Computed values

[r2SCAN+U] CsLi2UCl6 in C2/c: U magnetic moment = 2.69 μB
[r2SCAN+U] LiUF5 in I41/a: U magnetic moment = 1.69 μB
[DFT (r2SCAN)] Na4InPu3S8 in R-3m: Pu magnetic moment = 4.73 μB
[DFT (r2SCAN)] EuAl2CmO6 in Imm2: Eu magnetic moment = 6.05 μB, Cm magnetic moment = 6.38 μB